Computed values

Within DFT (r2SCAN), interstitial F next to interstitial H in InGaZnO4 in P2/m (Ga and Zn ordered in rows, charge 0, C1 symmetry, local vibrational mode: the 6th highest of 6) is found to have a share of the mode's kinetic energy (on an O 0.97 Å from the defect's H) of 0.66, a share of the mode's kinetic energy (on an O 2.31 Å from the defect's F) of 0.09, a share of the mode's kinetic energy (on the defect's F) of 0.07, a share of the mode's kinetic energy (on a nearby Ga) of 0.06 and a share of the mode's kinetic energy (on the defect's H) of 0.04.